Calculations on KCoO2 in P4/nmm (+2% biaxial strain in the (001) plane, other dimensions held) with r2SCAN+rVV10 (remark: not the ground state) yield a theoretical band gap E_g of 1.01 eV.

Calculations on In2BiSbS6 in Pmn21 (+1.5% biaxial strain in the (100) plane) with GW (G0W0 from HSE06) yield a theoretical band gap E_g of 2.65 eV.

In the lab, LiZnP (half-Heusler, F-43m) at ambient pressure shows a band gap of 2.04 eV. With TASK, we obtain for half-Heusler LiZnP (at 9 GPa) a theoretical band gap E_g of 1.87 eV.

Calculations on TlSbF6 in C2/m, #12 (+1% biaxial strain in the (001) plane, other dimensions held) with HSE06 hybrid DFT yield a theoretical band gap E_g of 5.42 eV.

Calculations on NaCu3TiS4 in P-43m with r2SCAN meta-GGA yield a theoretical band gap E_g of 1.83 eV.

Calculations on Cu5Mg in R32, #155 with r2SCAN+SOC yield a theoretical band gap E_g of 0.00 eV.

Measurements on GaTe (layered, C2/m) find a band gap of 1.8 eV (0 K). Calculations on GaTe in R-3m, #166 with r2SCAN+D3(BJ) yield a theoretical band gap E_g of 0.42 eV.

Calculations on CuAgB2S2Se2 in C2, #5 (-0.8% biaxial strain in the (010) plane) with DFT (PBEsol) yield a theoretical band gap E_g of 1.53 eV.

With HSE06 hybrid DFT, we obtain for cubic SrF2 a theoretical band gap E_g of 9.00 eV.

Calculations on TiTe2Se in P21/m with vdW-DF3-opt2 yield a theoretical band gap E_g of 0.00 eV.

Calculations on Sn5Pb3Si2 in Cm, #8 with TASK yield a theoretical band gap E_g of 0.00 eV.

Calculations on InAlO2 in P63/mmc with DFT (PBEsol) yield a theoretical band gap E_g of 0.00 eV.